First-principles data

[PBE0@PBE] yttrium(III) oxide (R-3c): calculated direct band gap = 7.062 eV; vs experiment: Y2O3 (Ia-3): band gap 5.6 eV (approximate)
[PBE+D3(BJ)] In2B2N3P (P3m1), on the lattice of Ga2B2N3P: mean density of states in a window of roughly ±0.2 eV centred on EF = 0.274 states/eV per atom
[r2SCAN] Pb2TiZrO6 (P4/mmm) (remark: doubtful: it includes the strain energy of another functional's geometry): formation energy = -2.64 eV atom⁻¹
[PBE] vanadium(IV) sulfide, free-standing 2D crystal: valence band maximum below the vacuum level = 5.96 eV
[PBE] ScIn2GaN4 (Cmmm), biaxially strained by +1.2% in the (001) plane: electron effective mass m* = 0.10 m_0
[r2SCAN] TiGeN2O (Cm), under +4.5% shear between [001] and [010]: average nearest-neighbour interatomic distance = 1.802 Å, smallest first-neighbour distance of oxygen = 1.759 Å, maximum distance from O to its first-shell neighbors = 1.821 Å
[PBE+U] Fe3AsO7 (R3m), spins antiparallel between neighbouring (0001) planes (remark: doubtful: it includes the strain energy of another functional's geometry): energy difference E − E(FM start) = -146.2 meV per Fe atom
[HSE06@PBE] rubidium fluosilicate (Fm-3m): calculated direct band gap = 9.582 eV
[AM05] KNaSeO4 (P-3m1): electron effective mass m* = 0.58 m_0
[LDA] Sb4S3SeTe2, free-standing 2D crystal, uniaxial strain εyy = +1.2%, y in-plane and ⊥ shortest lattice vector (remark: doubtful): electron affinity χ = 4.86 eV
[MACE-MPA-0 (machine-learned potential)] ScInN2 (R-3m), biaxially strained by +2% in the (0001) plane (remark: without LO-TO splitting): highest Γ-point phonon frequency = 469 1/cm
[SevenNet-l3i5 (machine-learned potential)] Mg2SnGeO6 (R3): Hill shear modulus = 91.41 GPa, Young's modulus E in the Hill approximation = 232.3 GPa, elastic stiffness c11 = 303.6 GPa, elastic stiffness c12 = 118.2 GPa, elastic stiffness c13 = 99.18 GPa, elastic stiffness c33 = 280.3 GPa
[PET-MAD-S 1.6 (machine-learned potential)] NbSiC2 (P3m1): elastic stiffness c44 = 74.47 GPa, Poisson's ratio (Voigt–Reuss–Hill average) = 0.279, polycrystalline longitudinal sound velocity = 8.261 km/s, S-wave velocity of the polycrystalline material = 4.576 km/s, Debye temperature (elastic) = 658.0 K
[MACE-MPA-0 (machine-learned potential)] Pb2NiWO6 (Fm-3m), +2% uniaxial strain along [001], other dimensions held: energy difference ΔE with respect to the unstrained lattice = 3.361 meV/atom, uniaxial stress σ (positive in tension) = 3.973 GPa
[HSEsol] InGaY2N4 (P-42m): calculated Eg = 1.53 eV
[PBEsol] CsCl-type CdAg: elastic stiffness c44 = 58.14 GPa, Poisson's ratio (Voigt–Reuss–Hill average) = 0.405
[PBE+U] TlFeSi2O6 (C222): cell parameter a = 5.624 Å, lattice parameter b = 9.881 Å, c = 5.740 Å
[CHGNet 0.3.0 (machine-learned potential)] NaCl-type neodymium monosulfide, +2.4% strain along the [001] axis, no transverse cell relaxation: energy difference ΔE with respect to the unstrained lattice = 5.689 meV/atom, uniaxial stress σ (positive in tension) = 3.026 GPa
[PBE+D3(BJ)] AsSb3Se3Te3 (R3m): volume = 27.5 Å3/atom
[MACE-MPA-0 (machine-learned potential)] Ti2TaNbO8 (C2/m): Hill shear modulus = 78.53 GPa, Young's modulus E in the Hill approximation = 207.8 GPa
[r2SCAN] AlB2-type ScZn2, under 3 GPa pressure (remark: without LO-TO splitting): highest Γ-point phonon frequency = 236 1/cm
[r2SCAN] Si5C3Ge2 (I-4m2), +3.6% strain along the [001] axis, no transverse cell relaxation: calculated Eg = 0.00 eV
[GW (G0W0@PBE)] lead titanium oxide (R3m), [0001] axis strained uniaxially by +1%: calculated direct band gap = 3.831 eV
[LDA] GaB5N3P3 (P-6m2): directionally averaged hole effective mass (harmonic mean) = 0.183 m_0